First-principles data

gas-phase reaction TeCl → Te + Cl
functional: PBE0-D3(BJ)
remark: spin-orbit coupling is treated only roughly
Te-Cl bond length to the leaving ligand in the reactant: 2.310 angstrom
Wiberg-Mayer bond order to the leaving group (total): 1.04
relaxed bond force constant k$_{relaxed}$ for the bond that dissociates: 254 N/m
QTAIM charge of the leaving ligand in the reactant: -0.44 e
electronic dissociation energy to unrelaxed fragments: 277 kJ mol⁻¹